Computed values

At the DFT (PBEsol) level, chalcopyrite CGSe(110) (I-42d, #122) (film thickness 3.9 Å) shows a surface energy of 0.37 J m⁻². At the PET-MAD-S 1.6 (machine-learned potential) level, the (0001) surface of C40 NbSi2 (P6222) (4.4 Å film) shows a surface energy of 2.23 J m⁻². According to vdW-DF2, wurtzite boron nitride(10-10) (film thickness 4.4 Å) (remark: doubtful: it includes the strain energy of another functional's geometry) has a surface energy of -0.54 J m⁻². At the r2SCAN meta-GGA level, the (100) surface of Hf3CN2 (C2/m) (9.7 Å film) (remark: doubtful: it includes the strain energy of another functional's geometry) shows a surface energy of 3.69 J m⁻². At the DFT (PBEsol) level, CaP2Zn2(11-20) (P-3m1, #164) (film thickness 6.0 Å) shows a surface energy of 0.92 J m⁻². According to PET-OMat-S (machine-learned potential), Bi2In2Ni3(001) (C2/m, #12) (film thickness 5.1 Å) has a surface energy of 0.64 J m⁻². According to DFT (PBEsol), GeO4Si(110) (C222_1, #20) (film thickness 10.0 Å) has a surface energy of 1.03 J m⁻². At the AM05 level, C11b tungsten silicide(001) (film thickness 11.7 Å) (remark: doubtful: it includes the strain energy of another functional's geometry) shows a surface energy of 2.85 J m⁻². At the r2SCAN meta-GGA level, AgInSn(010) (Amm2, #38) (film thickness 5.2 Å) (remark: doubtful: it includes the strain energy of another functional's geometry) shows a surface energy of 0.56 J m⁻². At the AM05 level, Th2S3-type dititanium trioxide(001) (film thickness 8.2 Å) (remark: doubtful: it includes the strain energy of another functional's geometry) shows a surface energy of 2.04 J m⁻². According to DFT (PBEsol), Al2Ru(10-10) (P-3m1, #164) (film thickness 19.8 Å) has a surface energy of 1.79 J m⁻². At the DFT (PBEsol) level, AlAs5Ga4(010) (Cm, #8) (film thickness 6.0 Å) (remark: doubtful: it includes the strain energy of another functional's geometry) shows a surface energy of 0.77 J m⁻².